gallium arsenide (F-43m, no. 216), substitutional Sb on the Ga sublattice at an anti-phase boundary on (110), after sliding sideways from the ideal structure, charge 0, relative to its site in the bulk by HSE06 on r²SCAN geometries (VASP) (remark: not checked against measurements; the reference site may not be converged) → E_seg (0.9 Å from the fault midplane, coordinated by 1 Ga + 3 As) -0.588 eV, E_site at d = 3.0 Å from the fault center (next to 4 As) -0.298 eV
Ge (P63/mmc), Al on Ge's site at the I3 (T2) stacking fault on (0001), charge -1, relative to its site in the bulk by HSE06 on r²SCAN geometries (VASP) (remark: not checked against measurements) → site energy at 1.2 Å from the fault center (hexagonal stacking) 0.006 eV, E_seg (cubic stacking, 2.1 Å from the fault midplane) 0.004 eV, site energy at 5.3 Å from the fault center (hexagonal stacking) 0.002 eV
silicon carbide (P6_3mc, no. 186), one S atom in place of Si at a (4,4) stacking fault (quadruple Shockley type) on the (0001) plane, 4H polytype, Zhdanov numbers counted towards the Si face, charge 0, relative to its cubic site in the bulk by PBEsol on rescaled r²SCAN geometries (VASP) (remark: not checked against measurements; a lower structure may be missing) → E_site (hexagonal stacking, 0.9 Å from the fault midplane toward the anion face) 0.005 eV, E_site at d = 1.6 Å from the fault center (cation-face side, cubic layer) -0.068 eV, relative energy of the site in a cubic-stacked layer 3.5 Å from the fault centre towards the anion-terminated face -0.128 eV
silicon (P6_3/mmc, no. 194), interstitial Cu at the I3 (T2) stacking fault on (0001), charge +1, relative to its lowest site in the bulk by PBEsol on rescaled r²SCAN geometries (VASP) (remark: not checked against measurements) → E_site at d = 2.8 Å from the fault center (next to 4 Si) -0.091 eV